* the gas-phase dissociative ionization e⁻ + BH2(OiPr) → BH(OiPr)⁺ + H + 2 e⁻: B2GP-PLYP-D3(BJ)//ωB97X-D3(BJ) (remark: not checked against measurements) thermochemical onset at 0 K 10.26 eV
* a Ga dangling bond (backed by three N) near the interface of SiO2 on the polar faces of GaN, 0.7 Å into the GaN from interface 1, the Ga face, (0001), of GaN against SiO2, total charge 0, reaction: Ga-H + H′2 → Ga-H′ + HH′: r2SCAN (remark: one path at one site in one model; an end point may not be fully relaxed; the path dips below its end; not checked against measurements) E_FS relative to isolated neutral passivated site + H₂(g) 0.06 eV
* wurtzite BeO alloyed with Mg at 4.17% of the cation sites, stress-free, one quasi-random Be46Mg2O48 cell: HSE06 (remark: this method missed its lab check) computed band gap (counting any defect levels) 9.23 eV
* vanadium nitride (No. 187), Al diffusion via vacancies, on V's site, paired with a vacancy of V: RPBE on r2SCAN geometries (remark: the same calculation in r2SCAN missed its lab check; a structure wasn't relaxed in its final electronic state) activation energy of diffusion at a fixed vacancy concentration 1.97 eV
* beta-silicon nitride, C-O pair (C_Si–Oᵢ), charge -1, spin 1/2, about C1 symmetry, nucleus: N with 2 Si at 1.71 Å, with the most spin: r2SCAN on HSE06 geometries (remark: this charge is never the stable one) quadrupolar coupling constant C_Q for nitrogen-14 5.08 MHz, atomic spin population (Voronoi partitioning) 0.752 electrons
* fluorine-terminated bixbyite-type In₂O₃(111) with a F surface density of 3.4 nm⁻², reaction In* + 3 F* + 2 CO(g) → In vacancy + InF3(CO)2(g) at a top In atom (originally bonded to 3 O and 3 F), 1.78 nm² cell: ωB97M-V//r2SCAN+rVV10 (remark: not checked against measurements) overall reaction energy per removed atom 5.79 eV
* F-atom loss on electron ionization of gaseous C₂F₂ (products: C₂F⁺ + F + 2 e⁻), parent molecule: difluoroacetylene: CCSD(T)//ωB97X-D3(BJ) thermochemical onset at 0 K 16.56 eV
* gaseous Mg(OH)(OMe)⁺, doublet, cation of: hydroxo(methoxo)magnesium: ωB97X-D3(BJ) Hirshfeld charge of the magnesium atom 0.99 e, Hirshfeld charge on the OH ligand -0.33 e, Hirshfeld (stockholder) charge of coordinated methoxide 0.34 e, Hirshfeld spin on Mg 0.02, OH ligand Hirshfeld spin population 0.00, Hirshfeld spin on the OMe ligand 0.98
* breakdown of CCHCC(C)O already adsorbed on iridium (211) into CCHC* and CCO*: optB88-vdW//rev-vdW-DF2 (remark: the same calculation in rev-vdW-DF2 missed its lab check) activation energy (E_a) relative to the adsorbed reactant state 0.94 eV
* silicon, substitutional Pb (Pb_Si), neutral, 1e20 defects/cm³: PBEsol (partly with r2SCAN force constants) + T-matrix and Boltzmann transport (remark: the same calculation in r2SCAN missed its lab check) average defect scattering rate of 1 THz phonons from mass contrast alone 2.0 ns⁻¹, average defect scattering rate of 1.5 THz phonons from mass contrast alone 24 ns⁻¹, average defect scattering rate of 2 THz phonons from mass contrast alone 490 ns⁻¹, average defect scattering rate of 3 THz phonons from mass contrast alone 71 ns⁻¹, average defect scattering rate of 4 THz phonons from mass contrast alone 49 ns⁻¹, average defect scattering rate of 6 THz phonons from mass contrast alone 61 ns⁻¹
* amorphous InGaZnO4, In atom (with a share of the trapped electrons; neighbours O at 2.11, 2.26, 2.26 and 2.30 Å; nearest metal Zn at 2.55 Å; 1.87 Å from the defect) at an O vacancy holding one H (charge -1; as H on metal; the missing O was bonded to 3 In and 1 Zn; nearest metals Zn at 1.6 Å, In at 1.9 Å, In at 2.4 Å, In at 2.4 Å and Ga at 3.5 Å): LAK on r2SCAN geometries (remark: such values missed their lab check, which had only other elements; a learned potential made the glass; metals trap two of the electrons, and in HSE06 such forms are almost never as stable as charge +1) ¹¹⁵In NQCC (C_Q) -360 MHz, asymmetry parameter η of the electric field gradient tensor 0.20
* pristine copper (111) substrate, surface Cu atom (bonded to 9 Cu, and to W of the adsorbate; level with the adsorbate-free surface's top heavy atom) beside reacted W(CO)6 (split into C5O5W (on Cu) and CO (on Cu)), coverage 1.14 per nm²: r2SCAN+rVV10 (remark: other products may be lower) min. Cu-Cu bond distance 2.50 Å, largest bond length d(Cu–Cu) 2.55 Å, r(Cu_surf–W_ads) 2.74 Å
* Mo(NMe2)4 adsorbed on bare TiN(100), coverage 0.86 per nm², intact: rev-vdW-DF2 (remark: the same calculation in r2SCAN+rVV10 missed its lab check) adsorption energy (negative if bound) -2.58 eV
* SiOCH, modeled as methylated amorphous SiO₂ with 2.8 Si-CH₃ and 1.4 OH per nm², reaction O-H* + Ru(cymene)(chd) → O-Ru(cymene)(chd·H)* (Ru(cymene)(chd) = (1,3-cyclohexadiene)(p-cymene)ruthenium) at a full inhibitor layer of acetic acid (bound by AcOH + OH* → C2H3O2* + H2O; 0.7 per nm²), 1.45 nm² cell: optB88-vdW//r2SCAN+rVV10 (remark: not checked against measurements; one patch of a glass that a learned potential made; the slab may have a lower form) ΔE, separated reactants → adsorbed products -0.62 eV
* gas-phase dissociation HfCl3(OiPr)⁻ → HfCl3 + OiPr⁻: ωB97M-V//ωB97X-D3(BJ) (remark: not checked against measurements) dissociation energy at 0 K 4.35 eV
* Ti-segregated Ru(0001)/3C-SiC(111) coincidence interface, Si-terminated, most stable site, one solute atom per 0.76 nm², matched at 4:3 surface cells, rotated by 30°, SiC strained by 1.4% and 1.4%: r2SCAN (remark: an idealized interface, with no sites tried inside the SiC) d_min(Ti-C) at the Ti solute 2.44 Å, d_min(Ti-Ru) at the Ti solute 2.66 Å, d_min(Ti-Si) at the Ti solute 2.74 Å, Bader charge of the Ti solute 1.49 e, magnetic moment of the Ti solute (Hirshfeld) 0.00 μB, Voronoi volume of the Ti solute 14.5 Å3